Computed values

* F-terminated m-HfO$_2$(-111) (18.3 F nm⁻²), reaction Hf* + 4 F* + 3 HBr(g) → Hf vacancy + HfFBr3(g) + 3 HF(g) at a top Hf atom (originally bonded to 6 F; already out on the surface, 6.3 Å from its lattice site), in a rebuilt form of the surface, 1.31 nm² cell: rev-vdW-DF2//r2SCAN+rVV10 (remark: r2SCAN+rVV10 missed its lab check on which materials etch; the surface has many rebuilt forms, and lower ones may exist; the surface is metastable, as it has a lower form) overall reaction energy, normalized per atom removed 2.68 eV
* crystalline GaF$_3$ [R-3c], etch reaction GaF3(s) + 2 H2(g) → GaH2F(g) + 2 HF(g): rev-vdW-DF2//r2SCAN+rVV10 (remark: only r2SCAN+rVV10 has a lab check's verdict) overall reaction energy, normalized per atom removed 3.16 eV
* LaCl$_3$ surface with (10-10) orientation, reaction La* + 3 Cl* + 2 Hdmae(g) → La vacancy + LaCl(dmae)2(g) + 2 HCl(g) (dmae = 2-dimethylaminoethoxide) at a top La atom (originally bonded to 8 Cl), 1.96 nm² cell: RPBE//r2SCAN+rVV10 (remark: r2SCAN+rVV10 missed its lab check on which materials etch) overall reaction energy, normalized per atom removed 2.65 eV
* SnF$_4$ surface with (001) orientation, reaction Sn* + 4 F* + Htfac(g) → Sn vacancy + SnF3(tfac)(g) + HF(g) (tfac = trifluoroacetylacetonate) at a top Sn atom (originally bonded to 6 F), 1.65 nm² cell: ωB97M-V//r2SCAN+rVV10 (remark: r2SCAN+rVV10 missed its lab check on which materials etch) overall reaction energy, normalized per atom removed 3.95 eV
* sixfold-coordinated site on the α-AlF$_3$ (01-12) surface, reaction Al* + 3 F* + SiBr4(g) → Al vacancy + AlF2Br(g) + SiFBr3(g) at a top Al atom (originally bonded to 6 F), 1.92 nm² cell: HSE06-D3(BJ)//r2SCAN+rVV10 (remark: r2SCAN+rVV10 missed its lab check on which materials etch) overall reaction energy, normalized per atom removed 5.04 eV
* MnCl$_2$ surface with (10-14) orientation, reaction Mn* + 2 Cl* + 2 PF3(g) → Mn vacancy + MnCl2(PF3)2(g) at a top Mn atom (originally bonded to 5 Cl), 1.58 nm² cell: r2SCAN+rVV10 (remark: not checked against measurements) overall reaction energy, normalized per atom removed 2.03 eV
* β-ZrF$_4$(100) decorated with a single ZrF$_4$ unit, reaction Zr* + 4 F* + 3 CF3COOH(g) → ZrF(CF3COO)3(g) + 3 HF(g) at the added Zr atom (originally bonded to 6 F), 1.54 nm² cell: rev-vdW-DF2//r2SCAN+rVV10 (remark: r2SCAN+rVV10 missed its lab check on which materials etch) overall reaction energy, normalized per atom removed 2.08 eV
* (100) face of β-ZrF$_4$, reaction Zr* + 4 F* + 2 CH3CN(g) → Zr vacancy + ZrF4(CH3CN)2(g) at a top Zr atom (originally bonded to 6 F), 1.54 nm² cell: ωB97M-V//r2SCAN+rVV10 (remark: not checked against measurements) overall reaction energy, normalized per atom removed 2.21 eV